Computed values

TiN (titanium mononitride) (Fm-3m, no. 225), square-microfaceted, densely packed step (type A) on the (111) surface, terminated by N atoms,, unreconstructed, one layer high, from the vicinal (113) surface with terraces 4.3 Å wide, second lowest-energy edge termination in PBEsol at midway chemical potentials, whose least coordinated atom is Ti with 3 neighbours, with 1.3 fewer N atoms per period than the crystal and its terraces would have / LDA on rescaled PBEsol geometries (remark: such dipoles came out smaller than the few measured ones) / step-edge dipole p_step per unit cell along the step (positive if the work function drops) 1.435 D
clean Mo(110), surface Mo atom (bonded to H and 10 Mo; level with the adsorbate-free surface's top heavy atom; one of 4 alike) beside reacted C2H4 (split into C2H2 (on Mo) and 2 × H (on Mo)), coverage 0.89 per nm² / r2SCAN ΔSCF on r2SCAN+rVV10 geometries (remark: other products may be lower) / binding energy E_b of the molybdenum 3d5/2 level with respect to the Fermi energy after calibration to one experimental line 227.72 eV / E_B(Mo 3d5/2) − E_B(substrate Mo 3d5/2) -0.18 eV / Mo 3d5/2 XPS shift due to initial-state effects, measured from the substrate's own peak -0.03 eV / Mo 3d5/2 final-state shift vs. the substrate line -0.15 eV
2×1-reconstructed Si(001), otherwise H-terminated, reaction BH2* + H* → BH* + H2(g) (elimination from an adsorbed fragment; the group's H leaves with the other site's H) at the two atoms of one dimer (Si-BH2 and Si-H), 2.36 nm² cell / HSE06-D3(BJ)//r2SCAN+rVV10 (remark: not checked against measurements) / E_rxn to the isolated products, best site sampled 1.70 eV
O-deficient monoclinic HfO2 (P21/c) with 1.56% of O sites vacant and uncompensated, clamped to the polar phase's (111) plane at +2% biaxial strain, in its own lowest orientation, Hf32O63 cell / HSE06 on r2SCAN+rVV10 geometries (remark: not checked against measurements) / top of the occupied states relative to that of the polar orthorhombic Pca2_1 film, anion-aligned -0.15 eV / ΔE_C relative to the polar Pca21 film (aligned at the anions) -0.01 eV
a 6-atom Pd cluster on bare monoclinic HfO2(-111), lowest form found, unreacted with the surface / rev-vdW-DF2 (remark: the same calculation in r2SCAN+rVV10 missed its lab check; rests on an intact structure that is metastable against reacting with the surface) / energy released per atom when isolated adatoms aggregate into the cluster (positive if exothermic) 0.71 eV / detachment energy of one atom to an isolated adatom 0.79 eV / energy per atom relative to the bulk metal 1.26 eV / average energy per atom needed to remove all atoms of the cluster from the surface to vacuum as free atoms 2.76 eV / dissociation energy into adsorbed 4-atom and 2-atom clusters 1.58 eV / dissociation energy into adsorbed 3-atom and 3-atom clusters 2.31 eV
CCCC adsorbed on the Rh (211) facet / rev-vdW-DF2 (remark: this method missed its lab check) / formation energy (reference species: CH4(g), H2(g)) 5.58 eV
β-Si3N4(10-10) after adsorption of 1.5 chlorine atoms per nm² on the clean surface, reaction 1/2 Cl2(g) → Cl(surface), 1.32 nm² cell / RPBE//r2SCAN+rVV10 (remark: not checked against measurements; a rebuilt layer, which a real surface needn't reach) / average reaction energy from zero to this coverage -2.99 eV
HfOsSi (P-62m) / r²SCAN (remark: not checked against measurements; the phonons aren't converged; the lattice has imaginary phonons at 295 K in one or more functionals) / (ρ₀λ)_a, constant mean free path 33.7 ×10⁻¹⁶ Ω m² / product of bulk resistivity and electron mean free path for current along c, with constant mean free path 6.88 ×10⁻¹⁶ Ω m² / product of bulk resistivity and electron mean free path, averaged over current directions, with constant mean free path 14.7 ×10⁻¹⁶ Ω m²